First-principles data

Compound	Case	Functional	Remark	Result
Mg/Ta co-substituted wurtzite AlN with cation-site fractions of 16.7% Mg and 8.33% Ta	(0001) epitaxial film, -1% biaxial strain, alloy modeled by one Al36Mg8Ta4N48 SQS, polarization reversal of 48 formula units along the lowest path found without constraints	HSE06 on r2SCAN+rVV10 geometries	-	calculated band gap (at the transition state) 3.00 eV
polar Pca2₁ phase of HfO2 with 9.38 cat.% Ca and compensating vacancies on 4.69% of O sites	σ = 0, single SQS configuration, Hf29Ca3O61	r2SCAN+rVV10	not checked against measurements; the polar phase is strongly distorted; a more distorted form of the stress-free polar phase is lower	calculated band gap (counting any defect levels) 4.42 eV
SrTiO3 (perovskite, 8 f.u.) with 1 Ga-for-Ti and 1 Ta-for-Ti substitutions	lowest arrangement found, stress-free, space group R3	HSE06 on r2SCAN+rVV10 geometries	not checked against measurements	calculated band gap 3.49 eV
polar Pca2₁ phase of ZrO2 with 3.12 cat.% Mg and compensating vacancies on 1.56% of O sites	ε = +2% (biaxial), (111) film, Zr31MgO63 SQS supercell, uniform P reversal along the tetragonal-mediated path	HSE06 on r2SCAN+rVV10 geometries	-	calculated band gap (at the transition state) 5.48 eV
gallium and tantalum co-doped o-Hf0.5Zr0.5O2 (Pbcn), dopant contents 12.5% Ga and 12.5% Ta of cation sites	σ = 0, single SQS configuration, Hf12Zr12Ga4Ta4O64	r2SCAN+rVV10	not checked against measurements	calculated band gap (counting any defect levels) 4.19 eV
an antiparallel bilayer of MgCl2 on H-MoTe2 in AbA BaC stacking	sites lettered from the bottom, anions in capitals, strained to a common lattice	LDA	not checked against measurements	calculated band gap 1.18 eV
non-polar orthorhombic (Pbcn) HfO2 with Nb on 12.5% of the cation sites and N on 6.25% of the anion sites	stress-free, one quasi-random Hf28Nb4O60N4 cell	LDA	not checked against measurements	calculated band gap (counting any defect levels) 3.17 eV
polar Pca2₁ phase of Hf0.5Zr0.5O2 with 3.12 cat.% Cd and compensating vacancies on 1.56% of O sites	σ = 0, single SQS configuration, Zr16Hf15CdO63	HSE	not checked against measurements	calculated band gap (counting any defect levels) 4.78 eV
h-BN-like GaN constrained to flat layers with 41.7% cation-site Sc forming continuous columns along [0001]	Ga28Sc20N48 periodic cell, no epitaxial constraint, relaxed lattice	HSE06 on r2SCAN+rVV10 geometries	this method missed its lab check	calculated band gap (counting any defect levels) 2.76 eV
Sc-doped tetragonal (P42/nmc) HfO2 with Sc on 6.25% of cation sites and compensating vacancies on 1.56% of O sites	+2% biaxial strain relative to the polar phase's (111) plane, lowest-energy orientation for this phase, one Hf30Sc2O63 SQS cell	LDA	not checked against measurements; the tetragonal cell is distorted, and is tetragonal only on average	calculated band gap (counting any defect levels) 4.05 eV
4-layer stack of H-MoTe2 in AbA CaC AbA BaB stacking	atomic planes listed from the bottom, A/B/C for anions and a/b/c for cations	HSE06 on r2SCAN+rVV10 geometries	not checked against measurements	calculated band gap 1.35 eV
charge-compensated Sr-doped HfO2, space group Pbcn (No. 60), 3.12% cation-site doping, 1.56% of O sites vacant	-3% biaxial strain relative to the polar phase's (001) plane, lowest-energy orientation for this phase, one Hf31SrO63 SQS cell	r²SCAN	not checked against measurements	calculated band gap (counting any defect levels) 4.16 eV
monoclinic (P21/c) ZrO2 with Y on 3.12% of the cation sites and F on 1.56% of the anion sites	stress-free, one quasi-random Zr31YO63F cell	LDA	not checked against measurements	calculated band gap (counting any defect levels) 3.64 eV
polar orthorhombic (Pca21) ZrO2 with Ca on 3.12% of the cation sites and compensating vacancies on 1.56% of the O sites	(111) film at -3% biaxial strain, one quasi-random Zr31CaO63 cell	HSE06 on r2SCAN+rVV10 geometries	not checked against measurements	calculated band gap (counting any defect levels) 5.11 eV
rock salt Al0.67Sc0.33N with Hf on 6.25% of the cation sites and compensating vacancies on 2.08% of the cation sites	stress-free, one quasi-random Al28Sc16Hf3N48 cell	r²SCAN	the same calculation in HSE06 missed its lab check	calculated band gap (counting any defect levels) 1.31 eV
the 180° domain wall on (100) in polar orthorhombic (Pca21) HfO2	with the tetragonal pattern kept and the polar layers in register, strained across the polar axis by -1.5% along a and 0% along b	HSE06 on r2SCAN+rVV10 geometries	not checked against measurements	calculated band gap (of a single domain, on the supercell's k-mesh) 6.11 eV; calculated band gap (with the walls, on the supercell's k-mesh) 5.92 eV; valence band edge relative to a single domain's 0.07 eV; conduction band edge relative to a single domain's -0.11 eV